DFT results

1. triclinic InSO3H (space group No. 2): GGA-PBEsol m_e* 0.74 m_e
2. rhombohedral MgCaSbI (space group No. 166), freestanding sheet, number of layers: 2: rMS-RPBEl m_e* 0.26 m_e
3. tetragonal CrCu2S4 (space group No. 111): rVV10 (remark: doubtful: the gap is so narrow that the bands may be inverted) m_e* 2.18 m_e
4. TiP2S6 (space group R3), sheet, 1 layer: EV93 m_e* 4.77 m_e
5. tetragonal MgCs2I4 (space group No. 139): MS2 m_e* 0.50 m_e
6. monoclinic Cd2Sn3S5 (space group No. 12): r²SCAN (remark: doubtful: the gap is so narrow that the bands may be inverted) m_e* 0.26 m_e
7. monoclinic Ga6Se5S (space group No. 8): PBEsol+D3(BJ) m_e* 0.13 m_e
8. Al5PSbAs3 (space group Cm): WC m_e* 0.32 m_e
9. orthorhombic SnAg2S2Se (space group No. 36): r²SCAN m_e* 0.09 m_e
10. SrCaIn2Al2Te4Se4 (space group P2): r²SCAN m_e* 0.25 m_e
11. tetragonal NbTl2CsTe4 (space group No. 121): LDA m_e* 0.88 m_e
12. Bi3CuGeSe7 (space group P63): GGA-PBEsol m_e* 0.30 m_e
13. K2SiF2Br2Cl2 (space group Fmmm): GGA-PBEsol m_e* 0.56 m_e
14. rhombohedral Al4InP4As (space group No. 160): HLE16 (remark: doubtful) m_e* 0.49 m_e
15. hexagonal BiSrNa (space group No. 189): r²SCAN m_e* 0.08 m_e
16. BaTiP2O8 (space group P-3): GGA-PBEsol (remark: doubtful) m_e* 3.11 m_e
17. tetragonal Ga4Si2SeS (space group No. 82): GLLB-SC m_e* 0.29 m_e
18. monoclinic Sn2HfS4Se2 (space group No. 12), freestanding sheet, 1L: r2SCAN+D3(BJ) m_e* 0.62 m_e
19. cubic Mg4SeO3 (space group No. 221): GGA-PBEsol m_e* 0.26 m_e
20. ZnSnAsSb (space group Cc): HISS+SOC m_e* 0.04 m_e
21. tetragonal ZnNa2SiSe4 (space group No. 82): LDA m_e* 0.20 m_e
22. rhombohedral Zn3BeSeS3 (space group No. 160): OFR2 m_e* 0.24 m_e
23. orthorhombic Ga3BP4 (space group No. 25): GGA-PBEsol m_e* 0.38 m_e
24. tetragonal AuAgRb2H6 (space group No. 139): HISS m_e* 0.77 m_e